CSi3 (Cmcm) | PET-OMAD-S (machine-learned potential) | volume per atom 14.8 A^3/atom
TaInSe4 (P2/c) | MS-B86bl | volume per atom 25.4 A^3/atom
ZnTiLaGe2 (I-4m2) | DFT-HSE06 | computed energy band gap 0.00 eV
Ba4As2HBr (R-3m) | PET-OMAD-S (machine-learned potential) | formation energy per atom -1.23 eV per atom
TiMoPtAl (Pmmm) | DFT-PBEsol | frequency of the lowest Γ-point optical mode (negative values denote imaginary frequencies) 111.1 cm-1 | EPC constant λ 0.796 | electronic MFP λ_e (T = 300 K) 2.697 nm
InSr2O3Cl (P4/nmm) | DFT-PBEsol | frequency of the lowest Γ-point optical mode (negative values denote imaginary frequencies) -75.90 cm-1 | mean high-frequency relative permittivity 3.933 | orientationally averaged refractive index in the long-wavelength limit 1.983 | birefringence n_∥ − n_⊥ relative to the optic axis -0.006
MgHf4InN2 (P-6m2) | DFT-PBEsol | bulk resistivity at room temperature 46.2 μΩ-cm
BaP (P-6m2) | OFR2 | computed smallest valence-to-conduction band gap at the same k-point 0.632 eV
ordered Sn0.5Si1.5C3 (Cm), at 10 GPa | DFT-PBEsol | frequency of the lowest Γ-point optical mode (negative values denote imaginary frequencies) 125.0 cm-1
NiLiMg2 (P4/mmm) | HISS | computed energy band gap 0.00 eV
LiHfRhSi (F-43m) | DFT (LDA) | frequency of the lowest Γ-point optical mode (negative values denote imaginary frequencies) 200.8 cm-1
NiCuLa3 (Cmcm) | MACE-MPA-0 (machine-learned potential) | formation energy per atom -0.15 eV per atom